Computed values

r2SCAN with HSE06 band edges gives the point defect Zr_Y in RbYO2 (R-3m) (remark: further charges may be stable) a number of unpaired electrons (q = +1) of 0.00 and a number of unpaired electrons (q = 0) of 1.

r2SCAN with HSE06 band edges predicts that the point defect Va_B in Ba7Zr(BO3)6 (R-3) has a number of unpaired electrons (q = +2) of 1, a number of unpaired electrons (q = +1) of 0.00, a number of unpaired electrons (q = 0) of 1, a number of unpaired electrons (q = -1) of 0.00 and a number of unpaired electrons (q = -3) of 0.00.

r2SCAN with HSE06 band edges predicts that interstitial H in cubic BAs (F-43m) has a number of unpaired electrons (q = +1) of 0.00, a number of unpaired electrons (q = 0) of 1 and a number of unpaired electrons (q = -1) of 0.00.

r2SCAN with HSE06 band edges gives the point defect Cu_Zn in Li2ZnSnSe4 (Pc) a number of unpaired electrons (q = 0) of 1 and a number of unpaired electrons (q = -1) of 0.00.